DFT results

compound	system	method	result
[Ce(H2PO4)2(H2O)6]+ in aqueous media	square antiprismatic, doublet, ligand bound by 2 phosphoryl O, protonated at phosphoryl O ×4; ligand, in any protonation state: phosphate	ωB97M-V/SMD//B3LYP-D4 with no outer waters	intrinsic atomic orbital (IAO) charge of the Ce atom 1.47 e; average IAO charge per H2PO4 ligand -0.65 e; mean IAO fragment charge per aquo ligand 0.14 e; maximum hydrogen IAO charge 0.437 e; spin density condensed to the cerium atom 1.01
aqueous [Ce(C5H8NO2)(H2O)7]²⁺	tricapped trigonal prismatic, doublet, ligand bound by 1 amine N and 1 carboxyl O; ligand, in any protonation state: L-prolinate	ωB97M-V/SMD//B3LYP-D4 with no outer waters	intrinsic atomic orbital (IAO) charge of the Ce atom 1.44 e; intrinsic atomic orbital charge on the L-prolinate ligand -0.51 e; mean IAO fragment charge per aquo ligand 0.15 e; maximum hydrogen IAO charge 0.426 e; spin density condensed to the cerium atom 1.01